DFT results

crystal  space group  case  method  remark  result
Na2UO3  C2/m  (010) surface, 10.2 Å film  DFT (PBEsol)  -  mean nearest-neighbor separation 2.207 Å; extent of the slab's atomic coordinates along the surface normal 8.481 Å; shortest interatomic contact 1.936 Å
In1 Sr4 Zn1(110)  P4/mmm  slab thickness = 8.4 Å  r2SCAN meta-GGA  -  mean nearest-neighbor separation 3.384 Å; extent of the slab's atomic coordinates along the surface normal 5.836 Å; shortest interatomic contact 3.243 Å
monocalcium aluminate (CaAl2O4)  P21/m  (010) surface, slab thickness = 3.8 Å  HSE06 hybrid DFT  -  mean nearest-neighbor separation 1.915 Å; extent of the slab's atomic coordinates along the surface normal 2.161 Å; shortest interatomic contact 1.828 Å
Cl6 Mg1 Rb1 Rh1(11-20)  P312  slab thickness = 12.5 Å  HSE06 hybrid DFT  -  mean nearest-neighbor separation 2.423 Å; extent of the slab's atomic coordinates along the surface normal 12.25 Å; shortest interatomic contact 2.228 Å
Mo1 Nb2 Ti1(110)  Fm-3m  slab thickness = 11.3 Å  r2SCAN meta-GGA  -  mean nearest-neighbor separation 2.719 Å; extent of the slab's atomic coordinates along the surface normal 9.189 Å; shortest interatomic contact 2.620 Å
BaScAuS3  P21/m  (010) surface, 3.9 Å film  HSE06 hybrid DFT  -  mean nearest-neighbor separation 2.474 Å; extent of the slab's atomic coordinates along the surface normal 3.359 Å; shortest interatomic contact 2.303 Å
Ag3 Au4(110)  Immm  slab thickness = 11.7 Å  r2SCAN meta-GGA  -  mean nearest-neighbor separation 2.881 Å; extent of the slab's atomic coordinates along the surface normal 9.542 Å; shortest interatomic contact 2.861 Å
MoSiC2  R3m  (11-20) surface, 7.7 Å film  r2SCAN meta-GGA  -  mean nearest-neighbor separation 1.883 Å; extent of the slab's atomic coordinates along the surface normal 6.468 Å; shortest interatomic contact 1.797 Å
Ce2Ni2Sn  Immm  (010) surface, 11.5 Å film  DFT (PBEsol)  -  mean nearest-neighbor separation 2.567 Å; extent of the slab's atomic coordinates along the surface normal 9.904 Å; shortest interatomic contact 2.279 Å
Au3 Ca2 Sr1(101)  P4/mmm  slab thickness = 3.4 Å  r2SCAN meta-GGA  -  mean nearest-neighbor separation 2.953 Å; extent of the slab's atomic coordinates along the surface normal 2.862 Å; shortest interatomic contact 2.911 Å
As1 Cu1 In2 Se2(100)  I-4m2  slab thickness = 4.2 Å  r2SCAN meta-GGA  -  mean nearest-neighbor separation 2.483 Å; extent of the slab's atomic coordinates along the surface normal 4.380 Å; shortest interatomic contact 2.393 Å
Pb3S2Se  Immm  (100) surface, 8.4 Å film  r2SCAN meta-GGA  -  mean nearest-neighbor separation 2.748 Å; extent of the slab's atomic coordinates along the surface normal 6.538 Å; shortest interatomic contact 2.720 Å
La5Ag4Sn  P4/mmm  (110) surface, 10.5 Å film  r2SCAN meta-GGA  -  mean nearest-neighbor separation 3.165 Å; extent of the slab's atomic coordinates along the surface normal 9.053 Å; shortest interatomic contact 3.115 Å
Mg2PtAg3O6  C2/m  (010) surface, 13.8 Å film  r2SCAN meta-GGA  -  mean nearest-neighbor separation 2.012 Å; extent of the slab's atomic coordinates along the surface normal 12.15 Å; shortest interatomic contact 1.958 Å
Co1 W2(101)  I4/mcm  slab thickness = 7.4 Å  r2SCAN meta-GGA  -  mean nearest-neighbor separation 2.449 Å; extent of the slab's atomic coordinates along the surface normal 5.750 Å; shortest interatomic contact 2.372 Å
Au5 Y3(10-10)  P-62m  slab thickness = 12.6 Å  r2SCAN meta-GGA  -  mean nearest-neighbor separation 2.888 Å; extent of the slab's atomic coordinates along the surface normal 11.02 Å; shortest interatomic contact 2.786 Å
yttrium tantalate (YTaO4)  I41md  (100) surface, slab thickness = 10.4 Å  r2SCAN meta-GGA  -  mean nearest-neighbor separation 1.961 Å; extent of the slab's atomic coordinates along the surface normal 9.710 Å; shortest interatomic contact 1.801 Å
Ba1 In3 Sr2(110)  P4/mmm  slab thickness = 8.6 Å  r2SCAN meta-GGA  -  mean nearest-neighbor separation 3.496 Å; extent of the slab's atomic coordinates along the surface normal 6.060 Å; shortest interatomic contact 3.408 Å
Ge4 Mo2 Si2 W1(110)  Fmm2  slab thickness = 8.0 Å  r2SCAN meta-GGA  -  mean nearest-neighbor separation 2.499 Å; extent of the slab's atomic coordinates along the surface normal 7.603 Å; shortest interatomic contact 2.328 Å
Ga1 Ir2 Si1 Y1(100)  P4/nmm  slab thickness = 8.1 Å  r2SCAN meta-GGA  -  mean nearest-neighbor separation 2.511 Å; extent of the slab's atomic coordinates along the surface normal 6.354 Å; shortest interatomic contact 2.329 Å
Cu1 Sb2 Y1(100)  P4/nmm  slab thickness = 10.6 Å  r2SCAN meta-GGA  -  mean nearest-neighbor separation 2.793 Å; extent of the slab's atomic coordinates along the surface normal 9.068 Å; shortest interatomic contact 2.494 Å
Sc3 Y2(110)  I4/mmm  slab thickness = 9.5 Å  DFT (PBEsol)  -  mean nearest-neighbor separation 3.113 Å; extent of the slab's atomic coordinates along the surface normal 7.195 Å; shortest interatomic contact 3.013 Å
D019 trinickel aluminide(0001)  -  slab thickness = 8.1 Å  DFT (PBEsol)  -  mean nearest-neighbor separation 2.449 Å; extent of the slab's atomic coordinates along the surface normal 6.130 Å; shortest interatomic contact 2.437 Å
Ge2 Mo1 Si4 Ta2(001)  C2  slab thickness = 19.8 Å  r2SCAN meta-GGA  -  mean nearest-neighbor separation 2.546 Å; extent of the slab's atomic coordinates along the surface normal 18.09 Å; shortest interatomic contact 2.495 Å
Br6 Co1 Mg2  P-31m  2D sheet, 1-layer-thick film  r2SCAN+rVV10  -  mean nearest-neighbor separation 2.613 Å; distance between the outermost atomic planes 2.953 Å; a 6.560 Å
BaZn2AlSn  I4mm  (100) surface, 4.6 Å film  r2SCAN meta-GGA  -  mean nearest-neighbor separation 2.781 Å; extent of the slab's atomic coordinates along the surface normal 2.634 Å; shortest interatomic contact 2.537 Å
VCr5  Cmmm  (010) surface, 6.0 Å film  r2SCAN meta-GGA  -  mean nearest-neighbor separation 2.434 Å; extent of the slab's atomic coordinates along the surface normal 4.017 Å; shortest interatomic contact 2.406 Å
antiferroelectric sodium cyanide(001)  -  slab thickness = 14.6 Å  HSE06 hybrid DFT  -  mean nearest-neighbor separation 1.591 Å; extent of the slab's atomic coordinates along the surface normal 13.18 Å; shortest interatomic contact 1.164 Å
Ag3 Au4 Sn2(100)  C2/m  slab thickness = 4.4 Å  DFT (PBEsol)  -  mean nearest-neighbor separation 2.762 Å; extent of the slab's atomic coordinates along the surface normal 2.978 Å; shortest interatomic contact 2.685 Å
Ge1 Pt1 Ru3 Si3(110)  P4mm  slab thickness = 4.2 Å  r2SCAN meta-GGA  -  mean nearest-neighbor separation 2.454 Å; extent of the slab's atomic coordinates along the surface normal 2.290 Å; shortest interatomic contact 2.398 Å
Br1 Cs2 I3 Sn1(100)  Immm  slab thickness = 5.8 Å  HSE06 hybrid DFT  -  mean nearest-neighbor separation 3.216 Å; extent of the slab's atomic coordinates along the surface normal 3.453 Å; shortest interatomic contact 2.712 Å
Br1 Mn1 Sb1 Se2(010)  Pnma  slab thickness = 7.9 Å  HSE06 hybrid DFT  not the ground state  mean nearest-neighbor separation 2.541 Å; extent of the slab's atomic coordinates along the surface normal 6.582 Å; shortest interatomic contact 2.493 Å